Simulation summary

Compound & Symmetry & Functional & V/N [A^3/atom] \\
\hline
LaLi$_{3}$As$_{2}$ & P$\bar{3}$m1 & r2SCAN & 19.3 \\